First-principles data

r2SCAN+SOC gives Ba3BiO (space group Pm-3m, No. 221) (remark: doubtful) a mean density of states in a window of roughly ±0.4 eV centred on EF of 0.590 states/eV per atom.